DFT results

crystal	case	theory	remark	result
the aqueous cleavage of the Si-Si bond of SiF-Si across the dimer of a nine-atom cage cut from Si(100) and capped with H (a cluster model of silicon) by OH⁻	3 further explicit waters, etchant at 1 mol/L, associative path	PBE0-D3(BJ)/SMD//B3LYP-D4	this method missed its lab check; the change with temperature is unreliable	log10 of the Eyring rate per bond in s⁻¹ (80 °C, 1 mol/L of etchant) 5.0
Si–O bond-breaking reaction between H2O and the organosilicate low-k model compound Si(OSiH3)2(CH3)-OSiH3 in the aqueous phase	3 additional explicit water molecules, pure water, associative mechanism	DLPNO-CCSD(T)/CBS//B3LYP-D4 plus ωB97M-V/SMD solvation	this method missed its lab check; the change with temperature is unreliable	log10 of the Eyring rate per bond in s⁻¹ (80 °C, in pure water) -7.8; log10 of the Eyring rate per bond in s⁻¹ (160 °C, in pure water) -5.9
Si-N bond-breaking step for H-rich SiN_x:H or polysilazane (cluster model SiH(NH2)2-NHSiH3) reacting with the HF/H3O⁺ pair in water	associative mechanism, 3 additional explicit waters, preformed etchant complex at 1 mol/L	LC-ωPBE-D3(BJ)/SMD//B3LYP-D4	this method missed its lab check; the change with temperature is unreliable; probably overstates the barrier, as another protonated group would leave first; ωB97M-V's Si-N barriers are far below those from measured etch rates	log10 of the Eyring rate per bond in s⁻¹ (80 °C, 1 mol/L of preassociated etchant) 9.1
OH⁻-induced rupture of the Si–Si bond in the model SiGe cluster SiH(GeH3)2-SiH3 in water	1 M etchant, 3 more waters treated explicitly, associative channel	PBE0-D3(BJ)/SMD//B3LYP-D4	this method missed its lab check; the change with temperature is unreliable	log10 of the Eyring rate per bond in s⁻¹ (80 °C, 1 mol/L of etchant) 1.3
HF-induced rupture of the Si–Si bond in the model silicon cluster Si(SiH3)F2-SiH3 in water with HCl present	associative mechanism, 3 additional explicit waters, preformed etchant complex at 1 mol/L	r2SCAN-D4/SMD//B3LYP-D4	this method missed its lab check; the change with temperature is unreliable	log10 of the Eyring rate per bond in s⁻¹ (80 °C, 1 mol/L of preassociated etchant) -4.0
HF attack on a Si(OH)F2-OSiH3 cluster representing SiO2 with Si–O bond rupture in aqueous medium	1 M etchant, 3 more waters treated explicitly, associative channel	r2SCAN-D4/SMD//B3LYP-D4	this method missed its lab check; the change with temperature is unreliable	log10 of the Eyring rate per bond in s⁻¹ (80 °C, 1 mol/L of etchant) 7.1
HCl attack on a Ti(OH)2F-OTi(OH)3 cluster representing TiO2 with Ti–O bond rupture in aqueous medium	pathway with the new ligand coordinating to the metal first, 3 additional explicit waters, preformed etchant complex at 1 mol/L	PBE0-D3(BJ)/SMD//B3LYP-D4	this method missed its lab check; the change with temperature is unreliable; the metal has fewer neighbors than in many solids, so may react far more easily than its film; the metal may hold too few waters; ωB97M-V's barriers on metals are below measured ones; forms with a further bridge, which can be much lower, were left out	log10 of the Eyring rate per bond in s⁻¹ (80 °C, 1 mol/L of preassociated etchant) 7.8
Si–N bond cleavage by aqueous HF2⁻ in the silicon nitride cluster model Si(NHSiH3)(NH2)2-NH2	1 M etchant, 3 more waters treated explicitly, associative channel	ωB97M-V/C-PCM//B3LYP-D4	this method missed its lab check; the change with temperature is unreliable; ωB97M-V's Si-N barriers are far below those from measured etch rates	log10 of the Eyring rate per bond in s⁻¹ (80 °C, 1 mol/L of etchant) 4.2
the aqueous cleavage of the Si-N bond of Si(NH2)3-NH2 (a cluster model of silicon nitride) by F⁻	3 further explicit waters, etchant at 1 mol/L, associative path	LC-ωPBE-D3(BJ)/SMD//B3LYP-D4	this method missed its lab check; the change with temperature is unreliable; ωB97M-V's Si-N barriers are far below those from measured etch rates	log10 of the Eyring rate per bond in s⁻¹ (80 °C, 1 mol/L of etchant) -0.8
the aqueous cleavage of the Si-Sb bond of SiH2(OH)-SbH2 (a cluster model of antimony-doped silicon) by F⁻	3 further explicit waters, etchant at 1 mol/L, associative path	ωB97M-V/C-PCM//B3LYP-D4	this method missed its lab check; the change with temperature is unreliable	log10 of the Eyring rate per bond in s⁻¹ (80 °C, 1 mol/L of etchant) 5.9
the aqueous cleavage of the Si-O bond of Si(OH)F2-OSiH3 (a cluster model of SiO2) by OH⁻	3 further explicit waters, etchant at 1 mol/L, associative path	PBE0-D3(BJ)/SMD//B3LYP-D4	this method missed its lab check; the change with temperature is unreliable	log10 of the Eyring rate per bond in s⁻¹ (80 °C, 1 mol/L of etchant) 4.4
aqueous-phase Si–N bond scission via acidic hydrolysis with H3O⁺ at the Si(NH2)2-NH site of a Si(NH2)2NH(SiH2NH) ring cluster representing silicon nitride	1 M etchant, 3 more waters treated explicitly, associative channel	LC-ωPBE-D3(BJ)/SMD//B3LYP-D4	this method missed its lab check; the change with temperature is unreliable; probably overstates the barrier, as another protonated group would leave first; ωB97M-V's Si-N barriers are far below those from measured etch rates	log10 of the Eyring rate per bond in s⁻¹ (80 °C, 1 mol/L of etchant) 10.2; log10 of the Eyring rate per bond in s⁻¹ (160 °C, 1 mol/L of etchant) 9.3
reaction in which Br2 in water oxidizes the indium–nitrogen bond of the InN model cluster In(OH)2(H2O)-NH2	1 M etchant, +3 explicit H2O, multi-step oxidation	ωB97M-V/C-PCM//B3LYP-D4	this method missed its lab check; the change with temperature is unreliable; rough, as its top isn't a saddle; the metal has fewer neighbors than in many solids, so may react far more easily than its film; the metal may hold too few waters; ωB97M-V's barriers on metals are below measured ones	log10 of the Eyring rate per bond in s⁻¹ (80 °C, 1 mol/L of etchant) 3.5
Si–N bond cleavage in SiF3-NHSiH3 (a silicon nitride cluster model) by OH⁻ with N(CH3)4⁺ in aqueous solution	associative mechanism, 3 additional explicit waters, preformed etchant complex at 1 mol/L	LC-ωPBE-D3(BJ)/SMD//B3LYP-D4	this method missed its lab check; the change with temperature is unreliable; ωB97M-V's Si-N barriers are far below those from measured etch rates	log10 of the Eyring rate per bond in s⁻¹ (80 °C, 1 mol/L of preassociated etchant) 3.9
the aqueous oxidation of the Si-Si bond of Si(SiH3)F2-SiH3 (a cluster model of silicon) by peracetic acid with HF	3 further explicit waters, etchant at 1 mol/L, its parts already together, multistep oxidation	r2SCAN-D4/SMD//B3LYP-D4	this method missed its lab check; the change with temperature is unreliable	log10 of the Eyring rate per bond in s⁻¹ (80 °C, 1 mol/L of preassociated etchant) 6.9
the aqueous cleavage of the Ga-N bond of Ga(OH)2(H2O)-NHGa(OH)2(H2O) (a cluster model of GaN) by F⁻	3 further explicit waters, etchant at 1 mol/L, a path on which the metal first binds the new group	r2SCAN-D4/SMD//B3LYP-D4	this method missed its lab check; the change with temperature is unreliable; the metal has fewer neighbors than in many solids, so may react far more easily than its film; the metal may hold too few waters; ωB97M-V's barriers on metals are below measured ones; forms with a further bridge, which can be much lower, were left out	log10 of the Eyring rate per bond in s⁻¹ (80 °C, 1 mol/L of etchant) 5.4